PET-OMat-S (machine-learned potential) gives Nb2Ge3 (C2/m) a shear modulus (Hill average) of 61.32 GPa, a Young's modulus (Hill average) of 159.0 GPa, a Poisson's ratio (Hill average) of 0.297, a longitudinal speed of sound in a polycrystal of 5.193 km/s, a transverse speed of sound in a polycrystal of 2.792 km/s and an elastic Debye temperature of 360.6 K.
GFN1-xTB (tight binding) gives TiV5C4 (P4/m) a shear modulus (Hill average) of 60.97 GPa, a Young's modulus (Hill average) of 163.6 GPa, an elastic constant C11 of 240.8 GPa, an elastic constant C12 of 144.9 GPa, an elastic constant C13 of 123.9 GPa and an elastic constant C33 of 286.8 GPa.